Within PBE, N replacing Ge (N<sub>Ge</sub>) in ordered Mg<sub>2</sub>Sn<sub>0.5</sub>Ge<sub>0.5</sub> [P4/mmm, tetragonal] (substituted fraction x = 1/4) (remark: doubtful: it includes the strain energy of another functional's geometry) is found to have a ΔE<sub>sub</sub> of 1.21 eV.
Within PBEsol, Ge replacing Al (Ge<sub>Al</sub>) in Al<sub>3</sub>GaMg<sub>2</sub>O<sub>8</sub> [R-3m, rhombohedral] (substituted fraction x = 1/6) (remark: doubtful) is found to have a net spin magnetization integrated over the cell of 0.280 μ_B and a maximum spin magnetic moment on a single atom of 0.062 μ_B.